formula; space group; case; method; result
triclinic La2W2O9; -; vanadium atom occupying a tungsten lattice site, crystallographic site 2i, (x, y, z) = (0.34, 0.35, 0.8); r2SCAN with HSE06 band edges; "unpaired electron number in the q = +1 state 0.00; unpaired electron number in the q = -1 state 0.00; unpaired electron number in the q = -2 state 1"
(1 0 0)-oriented Al4SnO7 surface; Pmn21, #31; SnO-terminated, with AlO beneath, from the bulk band edges; DFT-r2SCAN; ionization energy 6.14 eV